Calculated properties

Q: What does GGA-PBE give for the (11-20) surface plane of wurtzite magnesium telluride (slab thickness = 11.5 Å)?
A: The E_vac − E_CBM is 3.24 eV.

Q: What does r²SCAN give for the (11-20) surface plane of BeZn2S3 [P3m1] (slab thickness = 5.5 Å)?
A: The E_vac − E_CBM is 3.56 eV.